Task: estimate the PBEsol result for In randomly substituted for Ru in AlRu (No. 221) (6% of Ru sites, equivalent to 2.8 per 100 total lattice sites).
Answer: typical distance from In to the nearest In 4.74 Å, typical distance from In to the nearest Ru 2.84 Å, typical distance from In to the nearest Al 2.73 Å, typical distance from Ru to the nearest Ru 2.96 Å, typical distance from Ru to the nearest Al 2.53 Å and typical distance from Al to the nearest Al 2.86 Å